Computed values

compound & symmetry & theory & result \\
\hline
tetragonal NdMnSbO & P4/nmm, no. 129 & r²SCAN & ΔEf -1.93 eV/atom \\
Hf3Au2 & P42/mnm & GGA-PBE & net magnetic moment μ 0.00 μB/atom \\